* rhombohedral Bi2Se2S (space group R-3m, #166): HSE06 + spin-orbit coupling electron mass in the lightest direction 0.080 m_e, electron mass in the heaviest direction 0.24 m_e, electron density of states mass 0.092 m_e, effective density of conduction states at 300 K 7e+17 per cm³, hole mass 0.18 m_e, hole mass in the lightest direction 0.15 m_e
* tetragonal strontium nickel rhenium oxide (Sr2NiReO6) (space group I4/m, #87): HSE06 electron mass in the lightest direction 2.2 m_e, electron mass in the heaviest direction 3.8 m_e, electron density of states mass 2.0 m_e, effective density of conduction states at 300 K 7.1e+19 per cm³, hole mass 1.6 m_e, hole mass in the lightest direction 1.3 m_e
* trigonal BiGeTe3 (space group P-31m, #162): HSE06 + spin-orbit coupling electron mass in the lightest direction 0.054 m_e, electron mass in the heaviest direction 0.19 m_e, electron density of states mass 0.060 m_e, effective density of conduction states at 300 K 3.7e+17 per cm³, hole mass 0.19 m_e, hole mass in the lightest direction 0.18 m_e
* tetragonal Ag2CuSbS4 (space group I-42m, #121): HSE06 + spin-orbit coupling electron mass in the lightest direction 0.15 m_e, electron mass in the heaviest direction 0.22 m_e, electron density of states mass 0.16 m_e, effective density of conduction states at 300 K 1.5e+18 per cm³, hole mass 0.65 m_e, hole mass in the lightest direction 0.64 m_e
* monoclinic ZnInGeAs3 (space group Cm, #8): HSE06 + spin-orbit coupling electron mass in the lightest direction 0.034 m_e, electron mass in the heaviest direction 0.065 m_e, electron density of states mass 0.038 m_e, effective density of conduction states at 300 K 1.9e+17 per cm³, hole mass 0.20 m_e, hole mass in the lightest direction 0.085 m_e
* famatinite Cu3SbS4 (space group I-42m): HSE06 + spin-orbit coupling electron mass in the lightest direction 0.29 m_e, electron mass in the heaviest direction 0.39 m_e, electron density of states mass 0.38 m_e, effective density of conduction states at 300 K 5.9e+18 per cm³, hole mass 0.64 m_e, hole mass in the lightest direction 0.62 m_e
* orthorhombic bismuth indium telluride (BiInTe) (space group Pnma, #62): HSE06 + spin-orbit coupling electron mass in the lightest direction 0.12 m_e, electron mass in the heaviest direction 0.76 m_e, electron density of states mass 0.31 m_e, effective density of conduction states at 300 K 4.4e+18 per cm³, hole mass 0.44 m_e, hole mass in the lightest direction 0.26 m_e
* tetragonal indium monotelluride: HSE06 + spin-orbit coupling electron mass in the lightest direction 0.19 m_e, electron mass in the heaviest direction 0.23 m_e, electron density of states mass 0.59 m_e, effective density of conduction states at 300 K 1.1e+19 per cm³, hole mass 0.28 m_e, hole mass in the lightest direction 0.20 m_e; vs measured: electron mass 0.09 m_e (tetragonal), hole mass 0.26 m_e (tetragonal)